Computed values

Q: What does HSE06 give for electrons in KPrS2 (space group R-3m)?
A: The highest power factor over relaxation time (300 K) is 12 ×10¹⁰ W/(m K² s), the highest power factor over relaxation time (600 K) is 33 ×10¹⁰ W/(m K² s) and the highest power factor over relaxation time (900 K) is 59 ×10¹⁰ W/(m K² s).

Task: estimate the r2SCAN+rVV10 and r2SCAN result for TiP2S6 (space group Fdd2).
Answer: strongest infrared line 292 cm-1, strongest infrared line's intensity 943 km/mol, total infrared intensity 4996 km/mol and highest polar longitudinal frequency 623 cm-1

Task: estimate the r²SCAN result for ErNbO4 (space group C2/c).
Answer: mean on site force constant (Er) 219 N/m, mean on site force constant (Nb) 599 N/m and mean on site force constant (O) 228 N/m

Task: estimate the HSE06 with spin–orbit coupling result for Cd4Te3Se (space group P-43m).
Answer: undoped Seebeck coefficient (600 K) -678 μV/K and undoped Seebeck coefficient (900 K) -442 μV/K

Q: What does r²SCAN give for GaCa2GeN (space group P21/m)?
A: The energy of formation is -0.85 eV/atom.

Task: estimate the r²SCAN result for ZnBa2TeO6 (space group Fm-3m).
Answer: nearest neighbours (Te–O) 1.94 Å, nearest neighbours (Zn–O) 2.13 Å and nearest neighbours (Ba–O) 2.88 Å

Q: What does r²SCAN give for CaAl2O7B2 (space group R-3c) (remark: without LO-TO splitting)?
A: The top optical phonon is 1284 cm-1.

Task: estimate the HSE06 result for In2Sr2O5 (space group C2/m).
Answer: electronic permittivity 3.79, refractive index 1.95, birefringence 0.030, reflectance below the gap 0.103 and electronic polarisability 15.3 Å³ per formula unit

Q: What does HSE06 with spin–orbit coupling give for free carriers (electrons) in Nb2O5 (space group P21/m)?
A: The Seebeck coefficient at 300 K (doping 1e+18 per cm³) is -605 μV/K, the Seebeck coefficient at 300 K (doping 1e+19 per cm³) is -407 μV/K, the Seebeck coefficient at 300 K (doping 1e+20 per cm³) is -214 μV/K and the Seebeck coefficient at 300 K (doping 1e+21 per cm³) is -61 μV/K.

Task: estimate the r2SCAN with spin–orbit coupling result for free carriers (electrons) in AgY2P2O (space group C2/m) (remark: The undoped crystal's own electrons and holes change the coefficient by 10 μV/K or more up to 10¹⁹ per cm³ at 300 K, up to 10²⁰ at 600 K and up to 10²⁰ at 900 K, and the second set's often at heavier doping and lower temperature too. Those values hang on the gap, and on giving electrons and holes the same relaxation time. r2SCAN usually makes a gap too narrow. HSE06 gives these bands a gap of 0.35 eV).
Answer: Seebeck coefficient at 300 K (doping 1e+18 per cm³) -94 μV/K, Seebeck coefficient at 300 K (doping 1e+19 per cm³) -227 μV/K, Seebeck coefficient at 300 K (doping 1e+20 per cm³) -92 μV/K and Seebeck coefficient at 300 K (doping 1e+21 per cm³) -18 μV/K

Task: estimate the r2SCAN+U result for Mn2CuCaBa2F14 (space group C2/c).
Answer: rms displacement at 298 K (Ba, a) 0.095 Å, rms displacement at 298 K (Ba, b) 0.103 Å, rms displacement at 298 K (Ba, c) 0.100 Å, rms displacement at 298 K (Ca, a) 0.098 Å, rms displacement at 298 K (Ca, b) 0.086 Å and rms displacement at 298 K (Ca, c) 0.086 Å

Task: estimate the r2SCAN+rVV10 result for AlIn3Sb4 (space group P-43m).
Answer: specific heat at 300 K 0.223 J/(g K)